## BP in P63/mmc, +1.5% biaxial strain in the (0001) plane, other dimensions held
r2SCAN results
hole effective mass (harmonic mean over directions): 0.392 m_e

## TiZrMg2O6 in P4/mmm
SevenNet-0 (machine-learned potential) results
cell volume per atom: 12.8 Å^3/atom

## Ni6AlZr in P4/mmm, using the ZrCoNi6 cell parameters
MACE-MPA-0 (machine-learned potential) results
elastic tensor component C44: 116.4 GPa
Voigt-Reuss-Hill Poisson ratio ν_VRH: 0.312
polycrystalline longitudinal sound velocity: 6.029 km/s
transverse acoustic velocity v_T in polycrystalline form: 3.149 km/s
elastic Debye temperature θ_D: 456.2 K

## FeCoLiO3 in C2
PET-OMat-S (machine-learned potential) results
cell volume per atom: 9.2 Å^3/atom

## BiSnAg in P-43m
SevenNet-0 (machine-learned potential) results
formation energy from the elements: 0.01 eV atom⁻¹

## Zn2Si2PSb2As in P1, 67% unlike-species pairs, P1 ordering
HSE06 results
theoretical band gap E_g: 1.51 eV

## GaRu2Mn in R-3m, +1.5% (10-10) biaxial strain
r2SCAN results
lattice parameter c: 10.46 Å
theoretical density: 10.05 g/cm3
mean nearest-neighbour distance: 2.571 Å
minimum first-shell coordination distance d_min of Ga: 2.571 Å
longest Ga bond length in the first coordination shell: 2.614 Å
strain along the (10-10) plane normal: -0.902 %

## WPt7 in I4/mmm
r2SCAN results
theoretical density: 20.93 g/cm3
mean nearest-neighbour distance: 2.747 Å
unit cell dimension a: 3.956 Å
lattice parameter c: 15.71 Å
average distance from the Pt site to its 12 nearest neighbors: 2.797 Å

## Sr5B3O9F in Cm
r2SCAN results
formation energy from the elements: -3.20 eV atom⁻¹

## Sr2YFeO6 in Fm-3m
vdW-DF2 results
cell volume per atom: 13.9 Å^3/atom

## HgMg5S4Se2 in P3m1
B1WC results
theoretical minimum vertical band gap: 2.220 eV
median optical excitation energy: 7.455 eV

## Ti3SbTe6 in R-3
PBEsol results
formation energy from the elements: -0.52 eV atom⁻¹

## CoLiN in Pmn21, +3% (010) biaxial strain
HSE06 results
theoretical band gap E_g: 0.00 eV

## Pb3Mg2Se5 in R-3m, +2% biaxial strain in the (11-20) plane
PBEsol results
theoretical minimum vertical band gap: 0.550 eV

## PbHg4Se5 in I-4m2
SCAN results
remark: doubtful: it includes the strain energy of another functional's geometry
formation energy from the elements: -0.21 eV atom⁻¹

## Cu7Pt5 in Cmmm
r2SCAN results
elastic Debye temperature θ_D: 271.3 K